At the LDA level, the (11-20) surface of CdZnTe2 (P3m1) (6.6 Å film) shows a surface energy per unit area of 0.33 J/m^2.
According to LDA, the Hf₃Zr₂ (001) surface (C2/m, No. 12) (7.2 Å film) has a work function of 3.23 eV.